Calculated properties

## bare amorphous Al2O3, reaction Al* + NbCl5(g) → [1 Nb in Al's place, with 2 Cl adsorbed]* + AlCl3(g) at a top Al atom (originally bonded to 3 O), 1.11 nm² cell
HSE06-D3(BJ)//r2SCAN+rVV10 results
remark: not checked against measurements; one patch of a glass that a learned potential made
conversion energy ΔE_conv: -1.96 eV

## amorphous InGaZnO4 generated with a cooling rate of 270 K/ps, Zn atom (neighbours O at 1.85, 1.85 and 2.13 Å; nearest metal In at 3.23 Å; 1.99 Å from the defect) at an O vacancy (charge +2; the missing O was bonded to 2 In and 1 Zn; nearest metals Zn at 2.0 Å, In at 2.0 Å, In at 2.6 Å, Ga at 3.1 Å and Ga at 3.2 Å)
r2SCAN results
remark: not checked against measurements; a learned potential made the glass; without the cell's charged background, about 0.2 eV higher per unit of positive charge; with the core hole its sign may differ
initial-state ΔBE(Zn 1s) vs. the Zn mean in the defect-free film: 0.85 eV
initial-state contribution to the Zn 1s binding energy shift, referenced to the same atom with no defect present: 1.59 eV

## InAl7N8 [Cm, monoclinic], Na_{i} defect, an ordered alloy, with the pure elements as reservoirs
rev-vdW-DF2 with HSE06 band edges results
remark: a lower state may be missing; not checked against measurements
energy of defect formation with the Fermi level at the gap centre: 3.69 eV
q minimizing the formation energy E_f(q) at E_F = E_g/2 above the VBM: 1 e

## amorphous Si3N4 with 4.3 NH2 and 4.3 NH per nm², bis(ethylbenzene)molybdenum adsorbed, 1.16 nm² cell
rev-vdW-DF2//r2SCAN+rVV10 results
remark: not checked against measurements; a structure isn't fully relaxed; crowded by its periodic images; one patch of a glass that a learned potential made; the slab has a lower form
adsorption energy for molecular (undissociated) adsorption, negative if favorable: -0.89 eV

## the reaction CCOH* → CCO* + H* on Ir(211)
optB88-vdW//rev-vdW-DF2 results
remark: the same calculation in rev-vdW-DF2 missed its lab check
energy barrier for the surface reaction from the adsorbed initial state: 1.12 eV

## the reaction Ru(CH3C(O)CHC(CH2)O)(acac)(CO)2* → Ru(acac)(CO)2* + CH3C(O)CHC(CH2)O* on Ru(0001), acac: acetylacetonate
harmonic transition-state theory on optB88-vdW//rev-vdW-DF2 results
remark: the same calculation in rev-vdW-DF2 missed its lab check on barriers; no saddle, as the path falls straight to the products
log10 of the rate constant of the forward reaction in s⁻¹ at 200 °C: 7.1
log10 of the rate constant of the forward reaction in s⁻¹ at 300 °C: 8.0
log10 of the rate constant of the forward reaction in s⁻¹ at 400 °C: 8.5
log10 of the site-normalized backward rate constant in s⁻¹ at unit coverages, 300 °C: 4.9

## TiN(111), with a full layer of O in the places of the next N, and H on one O in three, trichloro(cyclopentadienyl)hafnium adsorbed, 0.93 nm² cell
optB88-vdW//r2SCAN+rVV10 results
remark: not checked against measurements
adsorption energy for molecular (undissociated) adsorption, negative if favorable: -1.01 eV

## bare m-WO3(001) surface, ordered monolayer of the phosphonic acid C8H19O3P (R-PO(OH)2 → RPO3H* + H*, R = octyl, H* on a surface anion), 3.69 molecules per nm², 2 per cell
rev-vdW-DF2 results
remark: this kind of calculation missed its lab check; protons moved, so the layer isn't quite the equation's product
monolayer thickness (top atom of the uncoated surface to top atom of the molecules, excluding H): 8.5 Å

## rutile SnO2 [P4_2/mnm, tetragonal], Sb_{Sn}-Zn_{Sn} associate, charge -1, atom: Sb with 6 O at 1.94 to 2.04 Å, part of the defect
PBEsol ΔSCF on r2SCAN geometries results
remark: such values missed their lab check, which had only other elements
Sb 3d BE shift referenced to the antimony-on-tin defect with charge +1: -0.93 eV

## bare monoclinic HfO2(001), C atom (in C5H7O2; bonded to H and 2 C) of reacted acetylacetone (enol) (split into C5H7O2 (on Hf) and H (on O)), coverage 0.95 per nm²
r2SCAN ΔSCF on r2SCAN+rVV10 geometries results
remark: not checked against measurements; the surface is metastable, as it has a lower form; other products may be lower
C 1s binding energy shift relative to C bonded to H and 2 C in gas-phase acetylacetone: 0.39 eV
initial-state part of the C 1s shift (relative to C bonded to H and 2 C in gaseous Hacac): 1.59 eV
final-state (screening) part of the C 1s shift (relative to C bonded to H and 2 C in gaseous Hacac): -1.20 eV

## amorphous SiO2 surface with 4.1 OH groups per nm², band of the rock of CH3 bonded to N (mixed with the bend of OH bonded to Si; umbrella of CH3 bonded to Si; the higher in wavenumber of 2 such; 2 modes per cell) at the reacting site after the step O-H* + SiMe3(NMe2) → O-SiMe2(NMe2)* + CH4, 1.5 nm² cell
PBEsol results
remark: such values missed their lab check in r2SCAN+rVV10; one small patch, and a learned potential made the glass; the product may have lower forms
intensity-weighted centroid of the harmonic frequencies: 1281 cm-1

## Si0.5Ge0.5(100)-(2×1), with one H on each dimer atom, after replacing 1.6 H per nm² by F, 1.23 nm² cell
r2SCAN+rVV10 results
remark: from a provisional projection; one random arrangement of the alloy
mean ICOHP for F-Si pairs where the added F binds to 1 Si: -8.04 eV
ICOBI-derived mean bond order of F–Si bonds formed by added F having 1 Si in the first coordination shell: 0.66

## Si, As_{Si}-F_{i} associate, charge +1, spin 1/2, about Cs symmetry, nucleus: Si with 4 Si at 2.32 to 2.35 Å, 2.32 Å from the atom with the most spin, mean of 2 alike
r2SCAN on HSE06 geometries results
remark: this charge is never the stable one; probably depends on the cell's size; the isotropic part lacks core polarization
Fermi-contact hyperfine coupling a for silicon-29: -35.0 MHz
axial spin-dipolar term b of the ²⁹Si A-tensor (A∥ = a_iso + 2b): -2.34 MHz

## gaseous (dimethylamino)silane (SiH3(NMe2)), N atom (bonded to 2 C and Si), isolated molecule
r2SCAN+rVV10 results
nitrogen–carbon bond length: 1.45 Å
nitrogen–silicon bond length: 1.72 Å

## the gas-phase abstraction ReCl5 + H → ReCl4 + HCl
ωB97X-D3(BJ) results
activation entropy at 298 K and 1 bar (from separated reactants, quartet path): -76.3 J/(mol K)
zero-point contribution to the activation enthalpy (from separated reactants, quartet path): 2.0 kJ/mol

## the reaction Al(CH3)2ClI* → Al(CH3)ClI* + CH3* on Al-terminated Al3Ti(110)
r2SCAN+rVV10//rev-vdW-DF2 results
remark: this method puts whole depositions too far uphill
reaction energy with each species adsorbed separately: -0.36 eV

## gas-phase reaction MoOF4 + SiH3OSiOSiH3 → MoO(SiF(OSiH3)2)F3, second reactant: a molecular model of a twofold Si, which is a silylene; surface modeled: silica
r2SCAN-D4//ωB97X-D3(BJ) results
remark: not checked against measurements
enthalpy of reaction at 298 K: -199.7 kJ/mol

## splitting of a free MnO2Cl molecule into neutral MnO2 and Cl fragments
B2GP-PLYP-D3(BJ)//ωB97X-D3(BJ) results
remark: not checked against measurements; a ground state's spin is unsure; spin-contaminated
bond dissociation energy D_0: 3.65 eV

## dissociative electron attachment to gas-phase IrOBr yielding IrBr⁻ + O
B2GP-PLYP-D3(BJ)//ωB97X-D3(BJ) results
remark: not checked against measurements; a ground state's spin is unsure
thermodynamic threshold energy at 0 K: 3.54 eV

## the gas-phase dissociative electron attachment e⁻ + SiCl3(NMe2) → SiCl3 + NMe2⁻
ωB97M-V//ωB97X-D3(BJ) results
remark: not checked against measurements
thermodynamic threshold energy at 0 K: 3.75 eV

## dissociative electron attachment to gas-phase NCO yielding CN⁻ + O, parent molecule: the neutral radical of the isocyanato ligand
PBE0-D3(BJ)//ωB97X-D3(BJ) results
remark: not checked against measurements
thermodynamic threshold energy at 0 K: 2.29 eV

## gaseous Nb(SH)2⁻, quintet, anion of: bis(sulfanyl)niobium
r2SCAN-D4//ωB97X-D3(BJ) results
remark: a ground state's spin is unsure
triplet–quintet electronic energy gap, E(triplet) − E(quintet): 0.44 eV

## Cu [Fm-3m], Sc on Cu's site
LAK + defect scattering theory results
dilute-limit defect resistivity per at.%: 6.26 μΩ cm per at.%

## amorphous In2O3, O atom (neighbours In at 2.16 Å (which has 5 O), In at 2.19 Å (5 O), In at 2.19 Å (3 O), In at 2.29 Å (5 O); 3.61 Å from the defect) at an O vacancy holding one H (charge 0; as H on metal; the missing O was bonded to 3 In; nearest metals In at 2.1 Å, In at 2.5 Å, In at 2.5 Å, In at 3.3 Å and In at 3.6 Å)
HSE06 on r2SCAN geometries results
remark: not checked against measurements; a learned potential made the glass; it may ionize in a larger cell; this form is never the stable one in HSE06
¹⁷O a_iso: -60.5 MHz
¹⁷O HFC tensor principal value of least magnitude: -51.9 MHz
¹⁷O hyperfine principal value (intermediate in magnitude): -52.1 MHz
¹⁷O hyperfine principal value (largest in magnitude): -77.6 MHz

## wurtzite ZnO with Li on 4.17% of the cation sites and Ga on 4.17% of the cation sites, stress-free, one quasi-random Zn44Li2Ga2O48 cell, single domain
PBEsol results
remark: not checked against measurements
piezoelectric tensor component e33: 1.23 C m⁻²
piezoelectric tensor component e31: -0.63 C m⁻²
piezoelectric tensor component e15: -0.48 C m⁻²
effective e31 of a clamped film: -1.24 C m⁻²

## S in place of one Si atom 1.4 Å below the Si-terminated MnP-type RhSi(011) surface, axes b < a < c, S relaxes off the site
BEEF-vdW on rescaled rev-vdW-DF2 geometries results
remark: the same calculation in rev-vdW-DF2 missed its lab check on pure metals
energy to replace one silicon atom with sulfur, using gaseous H2S minus H2 as the source and solid silicon as the sink: 0.71 eV

## reactant complex of the gas-phase reaction CoCp(CO) + Si(NH2)(OSiH3)3 → CoH(NHSi(OSiH3)3)Cp(CO), triplet; second reactant: a molecular model of an amino group on oxide; surface modeled: silicon oxynitride
PW6B95-D3(BJ)//ωB97X-D3(BJ) results
remark: not checked against measurements
relative enthalpy ΔH at 298 K (isolated reactants taken as zero): -57.1 kJ/mol

## rhombohedral YOF [R-3m, rhombohedral], La_{Y} defect
DD-RSH-CAM results
remark: this charge state isn't settled
shortest La–F separation, defect charge +3: 2.30 Å
La off-site displacement, q = +3: 0.47 Å
shortest La–O separation, defect charge +2: 2.33 Å
La off-site displacement, q = +2: 0.37 Å
shortest La–O separation, defect charge -1: 2.37 Å
La off-site displacement, q = -1: 0.07 Å

## isolated neutral Ne–Ti diatomic system, lowest electronic state found, relative to the separate atoms
scalar-relativistic ωB97M-V results
remark: not checked against measurements
interaction energy at a separation of 2.6 Å: 0.225 eV
interaction energy at a separation of 2.8 Å: 0.142 eV

## Al3Hf [I4/mmm, tetragonal], off-center substitutional O at the Al site, the 4d Al site, D022 structure
r2SCAN results
remark: another form has nearly the same energy
relaxation volume in a 256-site supercell: 5.5 Å3
shortest defect–Al distance: 1.82 Å
displacement of the O defect atom from its site center: 1.47 Å
Bader charge of the O defect atom: -1.54 e

## SiCl4 adsorbed on fluorinated anatase TiO2(001), with 4.7 terminal F per nm², coverage 0.78 per nm², intact
r2SCAN+rVV10 results
remark: the real surface's reconstruction is left out
distortion energy of the surface on adsorption: 1.81 eV
adsorbate contribution to the deformation energy: 2.86 eV
adsorbate-surface interaction energy E_int at the adsorbed geometry: -5.70 eV
ΔE_c,nl on adsorption (nonlocal dispersion term): -0.54 eV
ΔE_ZPE on adsorption: 0.03 eV
harmonic wavenumber of the highest-frequency adsorbate mode: 835 cm-1

## MoO(C2H5)Cl2* → MoOCl2* + C2H5* on Mo(110)
r2SCAN+rVV10//rev-vdW-DF2 results
remark: this method puts whole depositions too far uphill
reaction energy with each species adsorbed separately: -0.25 eV